crystal; symmetry; case; theory; remark; specific surface energy [J/m²]
Li₂AgAuO₂; Fmmm, No. 69; (001) surface; DFT-r2SCAN; -; 0.52
ScAl7O12; Pc; (20-1) surface; DFT-r2SCAN; -; 1.78
cubic antiperovskite Ni₃GaN; -; (111) surface, without spin polarization; DFT-r2SCAN; -; 1.51
UHf₃C₄; Cmmm, No. 65; (100) surface; DFT-PBEsol; -; 1.93
NaLaTi₂O₆; Cmcm, No. 63; (001) surface; DFT-r2SCAN; -; 1.19
Be₂GeTe₄; P4̄2c, No. 112; (113) surface; r2SCAN+rVV10; -; 0.53
Y₂Mg₂Si₂Te; R3m, No. 160; (112̄0) surface; r2SCAN+rVV10; perhaps lowered by a distortion; 1.00
filled skutterudite TbFe₄P₁₂; -; (301) surface, without spin polarization; DFT-r2SCAN; -; 1.64
Pb₈Bi₉Te₉; C2/m, No. 12; (100) surface; r2SCAN+rVV10; -; 0.34
HfRu₃Be₂Al₆; P6/mmm, No. 191; (112̄0) surface; DFT-r2SCAN; -; 2.04
Cu₉Nb₈O₂₄; C2/m, No. 12; (112) surface; DFT-r2SCAN; -; 0.72
Nb4Ge3; I-43d; (211) surface; DFT-PBEsol; -; 2.06
Ba2BiInO6; Fm-3m; (110) surface; DFT-r2SCAN; -; 1.20
K₃CaHP₂O₈; C2/m, No. 12; (001) surface, same facet, different termination; DFT-r2SCAN; may be polar; 1.57
CuAl2PN4; I-42m; (110) surface; r2SCAN+rVV10; -; 2.59
La2BiO2; P21/c; (21-2) surface; DFT-r2SCAN; -; 0.72
Ca₃PbO; P6₃/mmc, No. 194; (112̄2) surface; DFT-r2SCAN; -; 0.96
Pb₁₂HgZr₁₁O₃₆; P1, No. 1; (112) surface; DFT-r2SCAN; perhaps lowered by a distortion; 0.80
Ti₄NiGa₁₀Ge; I4/mmm, No. 139; (211) surface, without spin polarization; DFT-r2SCAN; -; 1.05
Ca₇Cu₈NiO₁₆; Amm2, No. 38; (011) surface; DFT-r2SCAN; may be polar; 1.18
KNa₁₁Rh₆F₃₆; P3, No. 143; (0001) surface, same facet, different termination; DFT-r2SCAN; may be polar; 0.21
(NH₄)₃MgZn₄In₂F₁₅; C2, No. 5; (112̄) surface; DFT-r2SCAN; -; 0.40
OsTeSe; P2₁3, No. 198; (110) surface; DFT-r2SCAN; -; 1.33
Os₃Ir; Pmmn, No. 59; (010) surface; DFT-r2SCAN; -; 3.06